compound & space group & case & method & result \\
\hline
Cu3PS4 & Pmn21 & -0.5% biaxial strain in the (010) plane & r²SCAN & lowest q = 0 optical phonon frequency ν_opt (minus sign if imaginary) 68.18 cm-1; average high-frequency dielectric constant 8.660; isotropically averaged refractive index n(λ → ∞) 2.943 \\
Ag2PtPd & P4/mmm & - & MS1 & DOS near EF (about ±0.2 eV) 0.569 states/eV per atom; mean carrier speed at the Fermi energy 5.991 10⁵ m/s \\
BaTiS3 & R-3c & - & LDA & ΔEf -1.83 eV atom⁻¹ \\
In2NAs & P3m1 & +3% biaxial strain in the (10-10) plane & r²SCAN & DOS near EF (about ±0.2 eV) 0.178 states/eV per atom; direction-averaged Drude plasma frequency 2.122 eV; orientation-averaged ρλ product 52.59 10⁻¹⁶ Ω m²; strain energy 16.13 meV/atom; average in-plane normal stress (+ tensile, − compressive) 3.848 GPa \\